DFT results

A sheet of rhombohedral diantimony tritelluride (R-3m, No. 166) (number of layers: 1) was studied in r2SCAN+rVV10, where its ionization energy equals 5.05 eV.

Within PBE, a (100)-oriented surface of tetragonal barium hydride chloride (P4/nmm, No. 129) (t_film = 10.9 Å) is found to have an ionization energy of 4.57 eV.

Within r2SCAN+rVV10, a sheet of monoclinic Sn3GeSe4 (Cm, No. 8) (2 monolayers) (remark: doubtful) is found to have an ionization energy of 3.83 eV.

Within PBE, a (010)-oriented surface of orthorhombic GeSi2 (Imm2, No. 44) (d_slab = 11.7 Å, hydrogen termination) is found to have an ionization energy of 4.44 eV.

Within r2SCAN+D3(BJ), a sheet of hexagonal gallium monotelluride (P63/mmc, No. 194) (2 monolayers) is found to have an ionization energy of 5.12 eV. As measured, GaTe (C2/m) has an ionisation energy of 4.95 eV.

The (10-11) surface of Rb2O (R-3m) (10.9 Å film) was studied in PBE, where its ionization energy equals 1.77 eV.

Within AM05, a sheet of 2H-WSSe (2 monolayers) (remark: doubtful) is found to have an ionization energy of 5.62 eV.

A (11-20)-oriented surface of rhombohedral CuNbO3 (R-3c, No. 167) (t_film = 7.7 Å) was studied in PBEsol, where its ionization energy equals 5.62 eV.

A sheet of monoclinic In4Ga2Se5S (Cm, No. 8) (2 monolayers) was studied in PBE+D3(BJ) (remark: doubtful), where its ionization energy equals 5.58 eV.

Within PBEsol, a (0001)-oriented surface of rhombohedral diindium trioxide (t_film = 7.3 Å) is found to have an ionization energy of 6.72 eV. As measured, In2O3 (Ia-3) has an ionisation energy of 8.15 eV.

A (10-10)-oriented surface of aluminium nitride (t_film = 8.1 Å) was studied in PBE, where its ionization energy equals 5.61 eV. When AlN (P63mc) is measured, the ionisation energy is 9.5 eV (air-exposed epitaxial film, unchanged after sputter and anneal, synchrotron ARUPS).

A sheet of trigonal MoSSe (P-3m1, No. 164) (number of layers: 1) was studied in PBEsol (remark: doubtful), where its ionization energy equals 6.05 eV.